Zn₅SeS₄ [I-4m2], (100) surface plane
functional: r2SCAN+rVV10
surface energy: 0.65 J/m^2

MnSc₂O₄ [Fd-3m]
functional: a search for hops corrected in HSE06 (with a learned potential, which alone relaxed some or all structures)
HSE06-calculated migration energy Em of Cu_i along the easiest route: 0.442 eV

Zn₄BeS₅ [I-4m2]
functional: DFT (r2SCAN)
E_f: -1.01 eV atom⁻¹

Ir5Be6Ga [Immm]
functional: DFT (r2SCAN)
mass density: 13.81 g/cm³
E_hull (compound itself excluded from the hull): -27 meV per atom
energy of cohesion: 5.72 eV atom⁻¹
electronic DOS g(EF): 0.16 per eV per atom

Ti₄WC₅ [I4/m]
functional: DFT (r2SCAN)
E_f: -0.84 eV atom⁻¹

CdZnGe₂P₄ [I-4]
functional: hybrid DFT (HSE06)
computed band gap: 1.84 eV

Ni3S8 [R-3]
functional: r2SCAN+rVV10
volume: 15.9 A^3/atom

Ni₄Be₃Ge [P4/mmm], (112) surface plane
functional: DFT (r2SCAN)
remark: on (112), N next to Be, H to Ni
r2SCAN activation energy for dissociation of adsorbed NH₃: 1.03 eV
NH₃ dissociation barrier starting from the gas-phase molecule at the r2SCAN level: 0.11 eV
NH₃ dissociation TS energy (r2SCAN): 0.113 eV

KPbVO₄ [Pnma]
functional: r2SCAN, harmonic
r2SCAN wavenumber of the lowest Γ-point optical phonon (negative when imaginary): -24 cm⁻¹
largest vibrational wavenumber at the Brillouin-zone centre (r2SCAN, LO shift omitted): 899 cm⁻¹
lowest phonon frequency at cell-doubling wave vectors from r2SCAN (negative values denote imaginary modes): -22 cm⁻¹
r²SCAN minimum phonon frequency (negative if imaginary, otherwise set to 0): -24 cm⁻¹
maximum phonon frequency (r2SCAN): 918 cm⁻¹

Ni2Sn [P63/mmc], interstitial Cl
functional: DFT (r2SCAN)
relaxation volume of one Cl interstitial: 40.7 Å^3
net spin moment change of the simulation cell after inserting one chlorine atom: 0.00 Bohr magnetons

Zn2SnO4 [R-3]
functional: hybrid DFT (HSE06)
computed minimum direct band gap: 2.93 eV
computed band gap with SOC: 2.93 eV

Ca₂GdRuO₆ [C2/m]
functional: r2SCAN+rVV10, without spin-orbit coupling, averaged at 300 K, over all directions
average effective mass of holes: 4.02 m0